1. Sr₃RuC₄ (C2/m), (0 1 0) facet, thickness t = 9.4 Å: r2SCAN meta-GGA mean nearest-neighbor separation 1.877 angstrom, extent of the slab's atomic coordinates along the surface normal 7.664 angstrom, smallest interatomic separation 1.272 angstrom
2. Sc3AsS2 (P-3m1): DFT (PBEsol) softest optical mode frequency at q = 0 (negative if unstable) 137.2 cm-1
3. Zr₅Fe₄Rh (P4/mmm): DFT (PBEsol) (remark: without LO-TO splitting) highest Γ-point phonon frequency 251 cm-1
4. Sc2MnAgC (P4/mmm), neutral Sc vacancy, 30-atom cell: r2SCAN meta-GGA (remark: not the ground state) D(E) averaged from about 0.4 eV below to about 0.4 eV above EF 0.501 states/eV per atom, spin polarisation near the Fermi level -7.06 %, cell spin magnetic moment 17.77 μB, largest atomic spin magnetic moment 3.259 μB
5. Zr₃Fe₂Ir (P4/mmm): r2SCAN meta-GGA enthalpy of formation -0.36 eV atom⁻¹
6. Ca₄O₃F₂ (C2/m): HSE06 hybrid DFT computed energy gap 5.65 eV
7. VSn2PtSe8 (P2/m): HSE06+D3(BJ) largest atomic spin magnetic moment 1.872 μB
8. Sr3Au2In7 (C2/m): HSE06 hybrid DFT (remark: doubtful: it includes the strain energy of another functional's geometry) enthalpy of formation -0.45 eV atom⁻¹